DFT results

DFT (PBE) predicts that a neutral O-site vacancy (V_O) (site 8 of 8) in Mg2CdZnO4 (P1, triclinic) (32 atoms per supercell) has an average outward relaxation of the first-neighbor shell around the defect of -0.004 Å and a largest host-atom relaxation distance of 0.340 Å.